{"formula": "In4PTe3", "sg": "Pm-3m", "xc": "PBEsol", "remark": "doubtful: the cell and its end members may not have kept one structure", "enthalpy of mixing ΔH_mix from the Fm-3m end members InTe and InP [meV/atom]": 83.41}